Relaxed structures from a DFT study of an N vacancy near the interface of Si3N4 on Si(001)

They can include metastable forms and reference structures, such as a clean host or a free molecule. Learned potentials proposed many of the starting structures, and made any amorphous part.

A reaction's end (H19N71Si163, charge +2), relaxed in r2SCAN:
253
Lattice="11.5491 0 0 0 11.5491 0 0.5542 0.4135 28.1478" pbc="T T T"
N 6.891 3.493 0.027
Si 6.577 8.949 0.033
N 11.404 5.009 0.095
N 6.565 10.634 0.104
H 0.07 5.993 0.214
N 4.173 0.223 0.56
Si 9.705 0.459 0.779
Si 2.585 3.555 0.993
Si 9.938 4.545 0.999
Si 9.724 8.468 0.967
Si 2.556 11.55 1.224
Si 2.822 7.795 1.308
Si 5.904 3.753 1.394
Si 5.653 11.381 1.396
Si 5.21 7.86 1.526
Si 10.004 2.359 2.203
Si 2.184 5.72 2.3
Si 9.791 6.396 2.366
Si 5.892 5.867 2.524
Si 9.636 10.213 2.47
Si 6.042 1.814 2.647
Si 2.351 1.89 2.628
Si 2.17 9.686 2.586
Si 5.732 9.673 2.939
Si 0.266 2.192 3.744
Si 8.104 2.168 3.749
Si 0.216 6.055 3.674
Si 7.915 6.052 3.781
Si 0.104 9.9 3.758
Si 3.977 5.774 3.892
Si 7.843 9.853 3.95
Si 4.163 1.948 4.066
Si 3.85 9.745 4.221
Si 0.209 4.124 5.1
Si 7.947 4.086 5.129
Si 0.192 7.933 5.122
Si 0.21 0.251 5.162
Si 7.909 0.263 5.24
Si 7.866 7.897 5.245
Si 4.066 3.939 5.313
Si 3.961 7.712 5.321
Si 4.015 0.129 5.495
Si 9.855 4.072 6.516
Si 9.835 7.859 6.541
Si 9.849 0.205 6.584
Si 2.077 4.039 6.567
Si 6.038 4.042 6.571
Si 5.944 7.845 6.601
Si 2.031 7.851 6.612
Si 2.026 0.211 6.69
Si 6.023 0.2 6.689
Si 9.83 2.163 7.916
Si 9.831 5.959 7.938
Si 9.831 9.779 7.932
Si 2.051 2.16 7.989
Si 5.99 2.156 7.988
Si 2.067 5.939 7.962
Si 5.982 5.942 7.966
Si 2.079 9.773 7.973
Si 5.982 9.764 7.973
Si 4.019 2.161 9.299
Si 7.925 2.158 9.318
Si 11.726 5.938 9.341
Si 4.02 5.963 9.289
Si 7.904 5.956 9.313
Si 7.904 9.748 9.327
Si 4.03 9.78 9.306
Si 11.7 2.157 9.353
Si 11.729 9.75 9.35
Si 4.026 0.189 10.596
Si 7.905 0.187 10.6
Si 11.726 0.18 10.627
Si 4.008 4.076 10.684
Si 7.893 4.073 10.717
Si 11.726 4.067 10.746
Si 7.887 7.829 10.735
Si 11.737 7.823 10.748
Si 4.025 7.853 10.7
Si 5.961 0.224 11.92
Si 2.113 0.206 11.959
Si 5.925 4.089 12.043
Si 9.809 11.672 11.969
Si 2.121 4.084 12.1
Si 9.807 4.075 12.095
Si 2.129 7.836 12.123
Si 5.93 7.835 12.097
Si 9.806 7.788 12.109
Si 5.891 2.128 13.311
Si 9.815 2.061 13.267
Si 2.082 9.857 13.333
Si 5.985 9.873 13.279
Si 2.152 2.105 13.354
Si 9.805 9.759 13.358
Si 2.148 5.935 13.603
Si 5.891 5.917 13.558
Si 9.81 5.922 13.596
Si 7.861 2.019 14.528
Si 11.735 2.023 14.596
Si 4.054 10.02 14.576
Si 7.869 9.737 14.68
Si 11.716 9.778 14.719
Si 4.033 2.189 14.789
Si 7.817 5.848 14.921
Si 11.77 5.927 14.989
Si 4.034 5.929 15.114
Si 7.856 11.719 15.924
Si 4.128 8.219 15.981
Si 11.649 11.725 16.024
Si 4.017 0.278 16.129
Si 7.874 3.743 16.075
Si 11.724 3.793 16.097
Si 7.773 7.865 16.151
Si 11.848 7.977 16.252
Si 4.001 3.805 16.566
H 9.617 9.787 17.144
Si 9.689 0.678 17.285
Si 9.803 3.152 17.28
Si 9.745 8.297 17.307
Si 2.366 8.678 17.406
Si 6.033 11.697 17.386
Si 1.997 11.785 17.406
Si 5.912 8.53 17.476
Si 6.176 3.218 17.635
Si 1.815 3.308 17.731
N 6.08 10.133 18.188
N 2.115 10.245 18.271
N 6.284 1.549 18.454
N 1.632 1.641 18.489
N 2.782 7.437 18.57
H 6.397 6.677 18.827
N 5.667 7.382 18.765
N 9.812 3.995 18.876
N 6.656 4.332 18.945
N 1.346 4.526 18.945
H 11.588 7.177 18.914
H 6.826 10.1 18.895
Si 4.191 6.832 19.42
Si 9.931 11.155 19.402
N 4.027 5.099 19.457
Si 1.36 7.33 19.55
N 11.132 9.886 19.458
Si 9.823 8.71 19.611
Si 8.233 4.064 19.665
Si 11.337 4.253 19.756
Si 1.246 10.143 19.798
Si 0.783 1.367 20.049
N 8.746 10.075 20.122
N 10.67 0.869 20.238
Si 6.42 1.681 20.206
Si 5.383 4.296 20.185
Si 2.475 4.889 20.269
H 10.048 1.658 20.375
N 7.825 2.616 20.617
N 1.635 8.73 20.57
N 5.103 2.699 20.695
N 0.508 2.928 20.661
N 1.752 6.326 20.83
N 1.592 11.534 20.815
H 3.994 10.215 20.879
N 9.295 7.76 20.991
H 6.133 8.67 21.02
N 8.388 5.046 21.085
N 4.17 7.158 21.216
N 10.95 5.07 21.275
N 5.994 0.56 21.51
Si 2.587 7.714 21.536
H 6.521 5.78 21.613
Si 8.346 9.214 21.588
N 5.794 5.077 21.685
Si 9.586 6.148 21.675
N 6.62 9.21 21.736
N 3.092 4.368 21.835
N 3.989 10.382 21.888
Si 11.245 3.489 22.038
Si 8.286 3.589 21.989
Si 4.883 1.79 22.138
Si 4.298 5.681 22.217
Si 2.651 11.459 22.225
Si 5.701 10.565 22.278
N 3.175 1.563 22.386
N 9.777 2.792 22.391
H 11.569 8.719 22.418
Si 2.498 3.092 22.833
H 11.019 11.557 22.787
N 11.293 7.973 23.046
N 2.419 8.052 23.129
N 0.816 3.03 23.218
N 8.95 9.535 23.234
N 9.247 6.422 23.422
N 7.969 3.796 23.718
N 8.214 0.932 23.848
N 5.436 2.033 23.819
Si 9.803 8.085 23.821
N 2.1 10.818 23.809
N 10.887 11.515 23.798
Si 9.093 2.402 23.894
Si 1.085 7.431 23.92
N 1.312 5.777 24.043
N 4.214 5.89 23.954
N 6.045 10.813 24.001
H 4.47 7.958 24.144
Si 9.224 11.069 24.164
Si 2.669 9.227 24.322
Si 6.585 0.867 24.43
N 3.072 3.527 24.397
H 0.536 5.253 24.429
Si 8.373 5.317 24.471
Si 2.764 5.204 24.706
N 4.309 8.789 24.701
Si 11.957 2.713 24.826
Si 0.794 11.515 24.756
Si 4.405 2.711 25.046
N 7.002 6.24 24.965
N 10.254 2.475 25.078
Si 5.439 5.656 25.09
N 1.404 8.408 25.331
Si 5.563 9.748 25.273
N 1.283 1.468 25.519
N 10.098 8.381 25.552
N 5.208 4.067 25.911
N 11.919 4.065 25.879
N 8.804 10.827 25.852
N 9.099 4.869 26.01
N 11.886 10.7 26.137
N 6.573 1.025 26.182
Si 10.287 3.695 26.241
N 3.912 1.665 26.298
N 6.988 8.811 26.287
Si 11.664 9.022 26.257
Si 8.828 9.211 26.349
H 6.073 3.771 26.381
N 2.741 5.399 26.431
Si 6.76 7.062 26.501
N 4.77 10.538 26.53
N 5.168 6.486 26.653
Si 2.292 1.686 26.915
Si 5.046 0.593 26.992
H 4.061 9.995 27.004
Si 8.007 11.938 27.014
Si 1.377 4.571 27.121
Si 4.247 5.163 27.247
H 10.256 3.26 27.635
Si 8.628 5.091 27.677
N 7.786 6.559 27.736
Si 11.989 11.067 27.812
N 9.011 1.353 27.897
N 2.1 3.195 27.871
H 3.004 8.37 28.019
N 11.608 9.241 28.026
N 2.027 11.884 27.996
H 7.811 2.934 28.107
H 8.37 7.299 28.123
N 8.848 8.984 28.061

A reaction's end (H19N71Si163, charge +2), relaxed in r2SCAN:
253
Lattice="11.5491 0 0 0 11.5491 0 0.5542 0.4135 28.1478" pbc="T T T"
Si 6.574 8.95 0.035
N 6.895 3.504 0.084
N 11.4 5.004 0.093
N 6.594 10.637 0.132
H 0.06 5.992 0.186
N 4.203 0.254 0.576
Si 9.745 0.431 0.779
Si 2.623 3.595 0.858
Si 9.73 8.455 0.945
Si 9.925 4.548 0.969
Si 2.577 0.03 1.216
H 4.47 3.628 1.275
Si 2.877 7.793 1.339
Si 5.686 11.412 1.407
Si 5.973 3.747 1.51
Si 5.265 7.844 1.568
Si 10.027 2.353 2.224
Si 2.255 5.714 2.321
Si 9.825 6.391 2.388
Si 9.668 10.18 2.492
Si 2.379 1.968 2.556
Si 5.988 5.862 2.596
Si 2.212 9.698 2.588
Si 6.178 1.803 2.719
Si 5.764 9.684 2.951
Si 0.322 2.192 3.725
Si 0.274 6.054 3.665
Si 8.191 2.106 3.826
Si 7.974 6.079 3.829
Si 0.142 9.898 3.76
Si 4.037 5.798 3.917
Si 4.204 1.962 4.016
Si 7.872 9.864 3.974
Si 3.881 9.77 4.232
Si 0.245 4.126 5.102
Si 7.997 4.078 5.145
Si 0.224 7.931 5.133
Si 0.245 0.261 5.165
Si 7.997 0.245 5.304
Si 4.105 3.937 5.308
Si 4.014 7.725 5.338
Si 7.923 7.911 5.287
Si 4.049 0.162 5.484
Si 9.9 4.069 6.527
Si 9.917 0.183 6.63
Si 2.118 4.037 6.563
Si 6.078 4.04 6.571
Si 2.068 7.864 6.614
Si 5.987 7.863 6.62
Si 9.882 7.878 6.571
Si 2.065 0.218 6.686
Si 6.06 0.207 6.685
Si 9.869 2.161 7.932
Si 9.865 5.96 7.947
Si 2.08 2.163 7.99
Si 6.02 2.156 7.99
Si 2.1 5.942 7.958
Si 6.009 5.941 7.966
Si 2.114 9.786 7.978
Si 6.015 9.782 7.984
Si 9.889 9.78 7.977
Si 4.048 2.163 9.296
Si 7.955 2.16 9.318
Si 0.209 5.945 9.344
Si 4.048 5.968 9.286
Si 7.934 5.961 9.314
Si 4.061 9.782 9.308
Si 7.938 9.756 9.334
Si 0.185 2.162 9.361
Si 0.227 9.749 9.377
Si 4.045 0.193 10.592
Si 7.924 0.193 10.603
Si 11.756 0.188 10.636
Si 4.026 4.077 10.676
Si 7.909 4.072 10.713
Si 11.752 4.071 10.747
Si 7.908 7.835 10.734
Si 4.046 7.856 10.697
Si 0.223 7.826 10.76
Si 5.976 0.227 11.918
Si 2.138 0.21 11.963
Si 5.94 4.094 12.038
Si 9.83 11.678 11.967
Si 2.143 4.09 12.098
Si 9.825 4.082 12.09
Si 2.158 7.831 12.13
Si 5.948 7.832 12.091
Si 9.829 7.789 12.108
Si 2.164 2.111 13.346
Si 5.893 2.131 13.301
Si 9.82 2.066 13.262
Si 9.816 9.766 13.35
Si 2.094 9.859 13.329
Si 5.996 9.87 13.267
Si 2.164 5.935 13.604
Si 5.899 5.919 13.552
Si 9.82 5.925 13.59
Si 7.859 2.023 14.525
Si 11.747 2.03 14.59
Si 4.067 10.018 14.574
Si 7.874 9.736 14.674
Si 11.728 9.777 14.713
Si 4.037 2.2 14.791
Si 7.822 5.846 14.916
Si 11.781 5.926 14.984
Si 4.045 5.924 15.116
Si 7.859 11.717 15.911
Si 4.13 8.214 15.97
Si 11.637 11.731 16.007
Si 4.02 0.281 16.113
Si 7.866 3.743 16.072
Si 11.717 3.797 16.09
Si 7.78 7.864 16.138
Si 11.843 7.978 16.239
Si 3.998 3.809 16.573
H 9.61 9.788 17.117
Si 9.685 0.679 17.283
Si 9.794 3.158 17.277
Si 9.744 8.302 17.307
Si 2.365 8.678 17.395
Si 6.03 11.698 17.393
Si 1.992 11.789 17.402
Si 5.911 8.521 17.47
Si 6.168 3.213 17.643
Si 1.801 3.309 17.733
N 6.08 10.128 18.17
N 2.092 10.245 18.245
N 6.273 1.543 18.452
N 1.615 1.638 18.471
N 2.774 7.429 18.537
N 5.656 7.37 18.741
H 6.395 6.678 18.835
N 9.796 3.999 18.861
N 6.64 4.33 18.936
N 1.329 4.523 18.933
H 11.586 7.172 18.878
H 6.773 10.092 18.929
N 4.011 5.09 19.43
Si 4.178 6.822 19.408
N 11.114 9.885 19.442
Si 9.911 11.149 19.406
Si 1.352 7.324 19.527
Si 9.8 8.709 19.615
Si 8.217 4.062 19.662
Si 11.32 4.255 19.754
Si 1.228 10.143 19.789
Si 0.765 1.365 20.049
N 8.726 10.075 20.115
N 10.651 0.871 20.218
Si 6.403 1.678 20.223
Si 5.361 4.293 20.185
Si 2.465 4.883 20.263
H 10.028 1.653 20.393
N 1.631 8.725 20.533
N 7.811 2.614 20.602
N 0.485 2.926 20.645
N 5.09 2.697 20.694
N 1.74 6.325 20.805
N 1.575 11.531 20.798
H 3.989 10.237 20.866
N 9.261 7.754 20.974
N 8.372 5.045 21.073
H 6.079 8.633 21.074
N 4.154 7.159 21.184
N 10.93 5.066 21.265
N 5.976 0.561 21.519
Si 2.575 7.716 21.517
H 6.504 5.786 21.603
Si 8.316 9.208 21.59
N 5.774 5.087 21.665
Si 9.566 6.148 21.68
N 6.594 9.217 21.731
N 3.077 4.357 21.813
N 3.97 10.382 21.877
Si 11.219 3.479 22.033
Si 8.266 3.591 21.985
Si 4.868 1.8 22.163
Si 4.28 5.687 22.221
Si 2.638 11.46 22.224
Si 5.676 10.567 22.295
N 3.156 1.56 22.361
N 9.751 2.779 22.375
H 11.531 8.76 22.455
Si 2.472 3.083 22.828
H 10.999 11.537 22.787
N 11.255 7.96 23.013
N 2.387 8.061 23.1
N 0.783 3.002 23.199
N 8.927 9.528 23.224
N 9.215 6.415 23.417
N 7.947 3.797 23.698
N 8.184 0.923 23.837
N 5.415 2.053 23.832
Si 9.777 8.072 23.819
N 2.074 10.818 23.794
N 10.862 11.498 23.797
Si 9.058 2.397 23.884
N 4.186 5.919 23.927
Si 1.058 7.412 23.884
N 1.284 5.759 23.964
N 6.01 10.819 24.012
Si 9.197 11.065 24.16
H 4.409 7.905 24.267
Si 2.637 9.222 24.306
Si 6.557 0.879 24.44
N 3.027 3.514 24.374
H 0.515 5.247 24.384
Si 8.313 5.319 24.477
Si 2.739 5.201 24.671
N 4.269 8.811 24.706
Si 11.921 2.712 24.818
Si 0.772 11.515 24.752
N 6.954 6.256 24.948
N 10.213 2.461 25.071
Si 4.41 2.794 25.085
Si 5.4 5.613 25.106
N 1.366 8.396 25.293
Si 5.529 9.757 25.294
N 1.248 1.464 25.51
N 10.076 8.373 25.543
N 11.852 4.08 25.845
N 8.795 10.816 25.845
N 5.091 4.134 25.91
N 9.048 4.867 26.005
N 11.888 10.686 26.136
N 6.579 1.004 26.19
Si 10.233 3.697 26.22
Si 11.646 9.008 26.239
N 3.898 1.673 26.29
N 6.965 8.814 26.302
Si 8.803 9.199 26.34
N 2.64 5.454 26.37
Si 6.695 7.051 26.498
N 5.101 6.521 26.648
N 4.769 10.553 26.567
Si 2.277 1.698 26.891
Si 5.042 0.625 26.992
H 4.016 10.039 27.003
Si 8.014 11.927 27.012
Si 1.337 4.58 27.071
Si 4.182 5.119 27.122
H 10.187 3.275 27.626
Si 8.569 5.085 27.675
N 7.747 6.565 27.727
N 2.034 3.187 27.82
Si 12.023 11.042 27.809
N 9.06 1.303 27.9
N 11.619 9.215 28.016
N 2.047 11.877 27.99
H 7.785 2.951 28.128
H 8.352 7.3 28.085
H 3.051 8.364 28.054
N 8.853 8.981 28.057

A reaction's end (H19N71Si163, charge +2), relaxed in r2SCAN:
253
Lattice="11.5491 0 0 0 11.5491 0 0.5542 0.4135 28.1478" pbc="T T T"
Si 6.581 8.957 0.038
N 6.961 3.544 0.106
N 11.406 5.032 0.083
N 6.567 10.637 0.103
H 0.102 6.007 0.216
N 4.17 0.222 0.559
Si 9.701 0.466 0.769
Si 2.548 3.537 0.981
Si 9.946 4.574 0.989
Si 9.726 8.476 0.97
Si 2.551 11.541 1.22
Si 2.825 7.78 1.305
Si 5.648 11.378 1.391
Si 6.013 3.755 1.485
Si 5.214 7.861 1.524
Si 10.004 2.37 2.192
Si 2.188 5.703 2.292
Si 9.796 6.409 2.371
Si 9.641 10.223 2.469
Si 2.347 1.883 2.616
Si 5.908 5.885 2.558
Si 2.174 9.675 2.578
Si 6.051 1.791 2.67
Si 5.737 9.674 2.938
Si 0.266 2.19 3.737
Si 0.226 6.058 3.674
Si 8.118 2.165 3.758
Si 7.933 6.063 3.801
Si 0.11 9.899 3.756
Si 3.973 5.776 3.895
Si 7.85 9.858 3.951
Si 4.156 1.949 4.064
Si 3.852 9.743 4.217
Si 0.213 4.122 5.096
Si 7.954 4.086 5.135
Si 0.198 7.935 5.122
Si 0.212 0.252 5.16
Si 7.919 0.263 5.248
Si 4.071 3.939 5.313
Si 3.965 7.715 5.323
Si 7.876 7.908 5.257
Si 4.017 0.129 5.491
Si 9.864 4.072 6.518
Si 9.845 7.863 6.547
Si 9.858 0.202 6.589
Si 2.08 4.039 6.566
Si 6.042 4.042 6.573
Si 5.948 7.847 6.605
Si 2.036 7.853 6.613
Si 2.029 0.211 6.688
Si 6.025 0.201 6.688
Si 9.836 2.162 7.918
Si 9.836 5.959 7.94
Si 9.839 9.78 7.939
Si 2.056 2.16 7.987
Si 5.994 2.155 7.989
Si 2.071 5.94 7.961
Si 5.987 5.943 7.967
Si 2.084 9.775 7.974
Si 5.986 9.767 7.975
Si 4.023 2.162 9.299
Si 7.931 2.157 9.318
Si 11.731 5.938 9.342
Si 4.024 5.963 9.289
Si 7.909 5.956 9.314
Si 7.909 9.75 9.329
Si 4.034 9.781 9.307
Si 11.706 2.157 9.354
Si 0.187 9.751 9.355
Si 4.03 0.19 10.597
Si 7.91 0.188 10.602
Si 11.731 0.18 10.63
Si 4.013 4.077 10.684
Si 7.898 4.073 10.717
Si 11.731 4.067 10.747
Si 7.891 7.829 10.736
Si 11.742 7.823 10.75
Si 4.029 7.853 10.699
Si 5.965 0.224 11.921
Si 2.118 0.206 11.961
Si 5.929 4.088 12.043
Si 9.814 11.673 11.971
Si 2.126 4.084 12.1
Si 9.812 4.075 12.095
Si 2.134 7.835 12.123
Si 5.934 7.834 12.097
Si 9.811 7.788 12.11
Si 5.894 2.128 13.312
Si 9.819 2.061 13.269
Si 2.086 9.856 13.334
Si 5.988 9.872 13.279
Si 2.157 2.105 13.354
Si 9.809 9.759 13.36
Si 2.153 5.935 13.603
Si 5.895 5.917 13.557
Si 9.814 5.922 13.596
Si 7.864 2.019 14.528
Si 11.741 2.022 14.597
Si 4.058 10.017 14.577
Si 7.872 9.736 14.68
Si 11.721 9.776 14.719
Si 4.036 2.188 14.79
Si 7.821 5.847 14.92
Si 11.775 5.926 14.989
Si 4.038 5.928 15.114
Si 7.857 11.718 15.923
Si 4.132 8.217 15.984
Si 11.654 11.723 16.024
Si 4.018 0.276 16.127
Si 7.875 3.743 16.073
Si 11.73 3.792 16.098
Si 7.775 7.864 16.151
Si 11.855 7.975 16.252
Si 4.003 3.805 16.564
H 9.623 9.784 17.138
Si 9.691 0.677 17.281
Si 9.806 3.151 17.275
Si 9.75 8.293 17.302
Si 2.371 8.676 17.41
Si 6.033 11.697 17.383
Si 2 11.783 17.408
Si 5.916 8.529 17.479
Si 6.173 3.22 17.633
Si 1.82 3.308 17.735
N 6.083 10.134 18.187
N 2.118 10.242 18.275
N 6.277 1.551 18.449
N 1.636 1.639 18.49
N 2.787 7.44 18.578
H 6.4 6.678 18.83
N 5.672 7.386 18.773
N 9.816 3.998 18.869
N 6.654 4.337 18.94
N 1.355 4.527 18.95
H 11.592 7.177 18.919
H 6.831 10.103 18.892
Si 4.197 6.834 19.428
Si 9.932 11.151 19.397
N 4.031 5.103 19.461
N 11.134 9.883 19.455
Si 1.364 7.328 19.557
Si 9.825 8.707 19.605
Si 8.234 4.065 19.651
Si 11.341 4.254 19.75
Si 1.247 10.14 19.8
Si 0.782 1.364 20.047
N 8.747 10.072 20.115
N 10.669 0.865 20.234
Si 6.413 1.684 20.2
Si 5.385 4.3 20.188
Si 2.484 4.891 20.277
H 10.047 1.655 20.368
N 7.822 2.616 20.602
N 1.635 8.729 20.58
N 5.103 2.705 20.696
N 0.503 2.925 20.653
N 1.758 6.326 20.836
N 1.586 11.529 20.817
H 3.984 10.2 20.872
N 9.3 7.76 20.989
H 6.14 8.671 21.006
N 8.388 5.048 21.072
N 4.177 7.158 21.226
N 10.95 5.07 21.27
N 5.987 0.562 21.5
Si 2.594 7.712 21.542
H 6.525 5.786 21.613
Si 8.347 9.213 21.582
N 5.802 5.08 21.688
Si 9.585 6.147 21.666
N 6.621 9.211 21.727
N 3.1 4.37 21.846
N 3.986 10.371 21.88
Si 11.237 3.484 22.028
Si 8.279 3.59 21.972
Si 4.878 1.793 22.139
Si 4.311 5.686 22.24
Si 2.651 11.451 22.222
Si 5.697 10.566 22.261
N 3.169 1.556 22.37
N 9.766 2.793 22.379
H 11.583 8.696 22.406
Si 2.49 3.082 22.828
H 11.025 11.539 22.773
N 2.435 8.039 23.138
N 11.303 7.964 23.05
N 0.803 3.02 23.205
N 8.95 9.532 23.229
N 9.242 6.423 23.414
N 7.955 3.795 23.698
N 8.201 0.925 23.831
N 5.427 2.038 23.817
Si 9.81 8.086 23.814
N 2.106 10.803 23.811
N 10.888 11.506 23.785
Si 9.077 2.396 23.877
Si 1.097 7.414 23.922
N 1.333 5.763 24.028
N 4.255 5.872 23.993
N 6.024 10.816 23.985
H 4.49 7.939 24.162
Si 9.224 11.073 24.151
Si 2.675 9.212 24.333
Si 6.571 0.87 24.42
N 3.047 3.495 24.39
H 0.556 5.231 24.4
Si 8.374 5.306 24.448
Si 2.781 5.175 24.701
N 4.316 8.754 24.741
Si 0.791 11.504 24.749
Si 11.943 2.706 24.813
N 6.973 6.222 24.928
N 10.237 2.457 25.062
Si 4.409 2.719 25.067
Si 5.485 5.464 25.1
N 1.409 8.391 25.336
Si 5.551 9.768 25.263
N 1.259 1.458 25.514
N 10.1 8.382 25.547
N 8.818 10.845 25.845
N 5.138 4.033 25.94
N 11.888 4.064 25.86
N 9.085 4.856 25.985
N 11.889 10.687 26.132
N 6.562 0.995 26.17
Si 10.263 3.675 26.222
N 6.988 8.844 26.247
N 3.885 1.645 26.292
Si 11.671 9.011 26.258
Si 8.85 9.238 26.343
N 2.714 5.402 26.421
Si 6.819 7.119 26.39
N 4.761 10.535 26.533
Si 2.27 1.677 26.905
N 5.281 6.352 26.867
Si 7.998 0.397 27.005
Si 5.033 0.596 26.987
H 4.044 9.993 26.996
Si 1.345 4.577 27.1
Si 4.183 4.907 27.167
H 5.916 5.866 27.541
H 10.215 3.265 27.623
N 7.834 6.601 27.634
Si 8.663 5.121 27.652
Si 11.984 11.063 27.806
N 9.002 1.357 27.892
N 2.046 3.187 27.851
H 3.017 8.357 28.014
N 11.609 9.236 28.026
N 2.018 11.876 27.996
H 7.824 2.976 28.104
H 8.384 7.341 28.07
N 8.851 9.001 28.053
